DFT results

[PET-OMAD-S (machine-learned potential)] Li3YSc2S3Te3 [P31m, trigonal], -1.6% biaxial strain in the (10-10) plane: strain energy per atom = 3.329 meV per atom, average in-plane stress (σ_xx + σ_yy)/2 (tensile > 0) = -1.353 GPa